DFT results

Calculations on Cu4InMg in F-43m, cubic (r²SCAN geometry) with HSE06 + Boltzmann transport with a constant relaxation time (remark: the same calculation in r2SCAN missed its lab check on Hall coefficients for a constant mean free path; the mean Hall coefficient's sign depends on the scattering that is assumed) yield an ordinary weak-field Hall coefficient at 295 K (negative if electron-like) of -0.149 ×10⁻¹⁰ m³/C. With DFT-r2SCAN, we obtain for an O atom (bonded to 3 Ga; 2.82 Å from the defect) at an O vacancy holding two H (charge 0; as two H on metals; the missing O was bonded to 2 In and 1 Ga; nearest metals Ga at 1.9 Å, In at 2.1 Å, In at 2.2 Å, Ga at 3.6 Å and In at 3.7 Å) in amorphous In-Ga-O with In:Ga = 1:1 (remark: such values missed their lab check; a learned potential made the glass) a quadrupole coupling C_Q of ¹⁷O of 6.39 MHz and a field-gradient asymmetry η of 0.49. Calculations on MoO2Cl2 adsorbed on bare wurtzite ZnO(10-10) (coverage 0.75 per nm², reacted: split into MoO2Cl (on O and Zn) and Cl (on Zn), 1 Mo-Cl bond opened) with ωB97M-V//r2SCAN+rVV10 (remark: not checked against measurements; other products may be lower) yield a reactive adsorption energy from the gas (negative if exothermic) of -3.34 eV. With harmonic transition-state theory on optB88-vdW//rev-vdW-DF2, we obtain for the reaction Ta(NH3)Br3* → TaBr3* + NH3* on N-terminated ε-TaN(10-11) (remark: the same calculation in rev-vdW-DF2 missed its lab check on barriers) a log10 of the forward rate constant in s⁻¹ (200 °C) of 5.1, a log10 of the forward rate constant in s⁻¹ (300 °C) of 6.7, a log10 of the forward rate constant in s⁻¹ (400 °C) of 7.8 and a log10 of the backward rate constant in s⁻¹ (300 °C, per site at unit coverages) of 2.6. Calculations on a N-on-S substitution in 1T-hafnium disulfide in P-3m1, trigonal (atoms exchanged with reservoirs of the pure elements) with rev-vdW-DF2 with HSE06 band edges (remark: not checked against measurements) yield a formation energy with Fermi level in mid gap of 1.03 eV and a most stable charge with Fermi level in mid gap of -1 e. Calculations on the reaction O-H* + MoOCl4 → O-MoOCl3* + HCl at a full inhibitor layer of acetic acid (bound by AcOH + OH* → C2H3O2* + H2O; 3.4 per nm²), less one molecule per cell, on amorphous SiO2 surface bearing 4.1 OH groups per nm² (cell footprint 1.45 nm²) with r2SCAN+rVV10 (remark: not checked against measurements; one patch of a glass that a learned potential made; the slab has a lower form) yield a transition-state energy (relative to the separated reactants) of 0.20 eV, an activation barrier (from the adsorbed state) of 1.17 eV, a shift of the transition-state energy by the inhibitor (inhibited less uninhibited surface, each at its best site) of 0.64 eV, a reaction energy (from the separated reactants to the adsorbed products) of -0.53 eV and a reaction energy (from the separated reactants to the separated products) of -0.24 eV. Calculations on the gas-phase reaction Si(OCH3)3(CH2CH2CH3) + Si(OH)3(Si(OH)3) → Si(OCH3)2(Si(OH)3)(CH2CH2CH3) + Si(OH)3(OCH3) (second reactant: a molecular model of an oxygen vacancy, which is an Si-Si bond; surface modeled: silica) with ωB97X-D3(BJ) yield a Si-Si distance (new bond in the first product) of 2.33 Å, a Si-Si Mayer bond order (new bond in the first product) of 0.90, a Hirshfeld charge on the Si at the reaction site in the first product of 0.37 e, a Si-O distance (new bond in the second product) of 1.63 Å, a Si-O Mayer bond order (new bond in the second product) of 1.20 and a Hirshfeld charge on the Si in the second product of 0.56 e. Calculations on an O atom (bonded to 2 Ga and 1 Zn; 3.42 Å from the defect) at interstitial H (charge -1; as a hydroxyl; nearest metals Ga at 2.5 Å, Ga at 2.7 Å, In at 2.7 Å, Zn at 2.7 Å and Ga at 2.8 Å) in amorphous InGaZnO4 with DFT-r2SCAN (remark: not checked against measurements; a learned potential made the glass; it may ionize in a larger cell; metals trap two of the electrons, and in HSE06 such forms are almost never as stable as charge +1; includes a lasting rearrangement of the glass; without the cell's charged background, about 0.2 eV higher per unit of positive charge; with the core hole its sign may differ) yield an initial-state O 1s binding-energy shift (relative to its element's mean in the defect-free film) of 0.60 eV and an initial-state O 1s binding-energy shift (relative to the same atom without the defect) of 0.09 eV. With r2SCAN-D4//ωB97X-D3(BJ), we obtain for the gas-phase insertion WO2Cl2 + SiF2 → WO2(SiClF2)Cl (remark: the same calculation in ωB97M-V missed its lab check on transition metals' reaction enthalpies; a species has a lower, rearranged form) a reaction enthalpy at 298 K of -112.1 kJ/mol. Calculations on gaseous SnCl2(AsH3) (name: (arsine)dichlorotin) with binary-encounter-Bethe (BEB) theory on Hartree-Fock orbitals with an ωB97M-V threshold (remark: not checked against measurements) yield a total electron-impact ionization cross section at 10 eV of 0.183 Å², a total electron-impact ionization cross section at 12 eV of 0.819 Å², a total electron-impact ionization cross section at 15 eV of 3.06 Å², a total electron-impact ionization cross section at 20 eV of 7.12 Å², a total electron-impact ionization cross section at 30 eV of 12.0 Å² and a total electron-impact ionization cross section at 50 eV of 15.2 Å². Calculations on the gas-phase reaction HCl + Si(OSiH3)3 → H + SiCl(OSiH3)3 (second reactant: a molecular model of an E′ centre, which is a threefold Si with an unpaired electron; surface modeled: silica) with ωB97X-D3(BJ) yield a H-Cl distance (reacting bond in the first reactant) of 1.28 Å and a H-Cl Mayer bond order (reacting bond in the first reactant) of 0.99. With HISS, we obtain for V_O–2H complex near the interface of a-SiO2 on a-InGaZnO4 (3.3 Å into the a-InGaZnO4 from interface 1) (remark: one site in one model; includes a wider rearrangement of the stack; not checked against measurements) a binding energy (positive if bound) relative to 2 free H atoms (Fermi level at the CBM of amorphous InGaZnO4) of 4.69 eV. With r2SCAN on r2SCAN+rVV10 geometries, we obtain for a Cl atom (bonded to P; one of 3 alike) of gaseous phosphorus trichloride (PCl3) (isolated gas-phase molecule) a Bader charge of Cl (ground state) of -0.53 e and a Bader charge of Cl (with the core hole, counting its charge) of 0.12 e. Calculations on an O atom (bonded to 2 Ga and 1 Zn; 3.95 Å from the defect) at interstitial H (charge +1; as a hydroxyl; nearest metals Zn at 2.2 Å, Zn at 2.4 Å, Zn at 2.5 Å, Ga at 2.7 Å and Zn at 2.9 Å) in amorphous Ga-Zn-O with Ga:Zn = 2:1 with DFT-r2SCAN (remark: not checked against measurements; a learned potential made the glass; without the cell's charged background, about 0.2 eV higher per unit of positive charge; with the core hole its sign may differ) yield an initial-state O 1s binding-energy shift (relative to its element's mean in the defect-free film) of -0.11 eV and an initial-state O 1s binding-energy shift (relative to the same atom without the defect) of 0.36 eV. Calculations on a shorted capacitor of tetragonal (P4mm) PbTiO3 (001) between RuO2-ended SrRuO3(001) electrodes (21 cation planes thick, ending in PbO, cubic perovskite SrRuO3 strained to fit the film, abrupt single-domain model, planes counted from the interface that the polarization points away from) with r2SCAN+rVV10 (remark: not checked against measurements) yield a density of states at the Fermi level in cation plane 7 of 9e-07 per eV per cation, a density of states at the Fermi level in cation plane 8 of 7.6e-07 per eV per cation, a density of states at the Fermi level in cation plane 9 of 4.9e-08 per eV per cation, a density of states at the Fermi level in cation plane 10 of 4.7e-08 per eV per cation, a density of states at the Fermi level in cation plane 11 of 1e-08 per eV per cation and a density of states at the Fermi level in cation plane 12 of 1.3e-07 per eV per cation. Calculations on the etch step F(g) → F (on its neighbour Si), with the surface's Si-Si parted (the first reaction of F• near the Ge-Si dimer bond of (*Ge)2(*SiF)GeF) on Si0.5Ge0.5(100)-(2×1) with one F per dimer atom (simulation cell with a 1.22 nm² cross-section parallel to the surface) with r2SCAN+rVV10 (remark: this method missed its lab check on barriers; a barrierless path may exist; a lower path may exist; a structure isn't fully relaxed; another bond may react more easily; its electronic state is in doubt; one random arrangement of the alloy; semilocal DFT tends to lower or remove radicals' barriers; the etchant has already bound at the start; the saddle covers only part of the step; the saddle may be that of another motion) yield a reverse barrier of 0.89 eV. Calculations on bis(tert-butylimido)bis(dimethylamido)molybdenum adsorbed on a full inhibitor layer of acetic acid (bound by AcOH → C2H3O* + O* + ½ H2; 3.9 per nm²), less one molecule per cell, on clean Mo(110) surface (cell footprint 1.54 nm²) with rev-vdW-DF2//r2SCAN+rVV10 (remark: not checked against measurements) yield a molecular adsorption energy (negative if bound) of -1.06 eV. With r2SCAN+rVV10//rev-vdW-DF2, we obtain for the reaction MoH2Cp2(g) + 2 SiH2I2(g) → MoSi2(s) + CpH(g) + 5/2 C2H2(g) + 5/2 H2(g) + 4 I(g) (remark: this method missed its lab check, putting depositions too far uphill) an electronic reaction energy of 11.20 eV, a reaction free energy with each gas at 1 bar (200 °C) of 6.78 eV, a reaction free energy with each gas at 1 bar (300 °C) of 5.91 eV and a reaction free energy with each gas at 1 bar (400 °C) of 5.04 eV. With r2SCAN-D4//ωB97X-D3(BJ), we obtain for the gas-phase protolysis Mo(CH2CHCH2)Cp(CO)2 + HI → MoCpI(CO)2 + CH3CHCH2 (remark: the same calculation in ωB97M-V missed its lab check on activation energies; DFT didn't confirm the whole path; part of the path wasn't followed, so the barrier may be higher) a transition-state enthalpy at 298 K (relative to the separated reactants, singlet path) of 41.5 kJ/mol. Calculations on PF3 adsorbed on Si-terminated IrSi(011) (axes b < a < c) with rev-vdW-DF2 (remark: this method missed its lab check on binding energies) yield a harmonic free energy of adsorption at 10 Pa (200 °C) of -0.02 eV, a harmonic free energy of adsorption at 10 Pa (300 °C) of 0.23 eV and a harmonic free energy of adsorption at 10 Pa (400 °C) of 0.48 eV. With CCSD(T)//ωB97X-D3(BJ), we obtain for the formation of the TeO2Cl⁺/Cl⁻ ion pair (cation rearranged) in electron collisions with free TeO2Cl2 molecules (remark: not checked against measurements) a thermochemical threshold energy at 0 K of 8.21 eV. With ωB97X-D3(BJ), we obtain for gaseous SbO(OH) (name: hydroxooxoantimony) a shortest Sb-O distance (center to ligand) of 1.791 Å, a longest Sb-O distance (center to ligand) of 1.943 Å and a O-Sb-O angle of 102 degrees. Calculations on a Cu interstitial in anatase (titanium dioxide) with r2SCAN with HSE06 band edges (remark: a lower state may be missing) yield a zero phonon line (electron capture at charge +3) of 2.14 eV, a relaxation energy (electron capture at charge +3) of 0.88 eV, a mean phonon energy (electron capture at charge +3) of 73 meV, a lower bound on the Huang Rhys factor (electron capture at charge +3) of 12.1, a classical barrier to nonradiative capture (electron capture at charge +3) of 0.45 eV and an emission width at 300 K (electron capture at charge +3) of 0.63 eV. With r2SCAN-D4//PBE0-D3(BJ), we obtain for the gas-phase reaction PH2(NiPr2) → PH + HNiPr2 (remark: not checked against measurements) a reaction enthalpy at 298 K of 188.4 kJ/mol.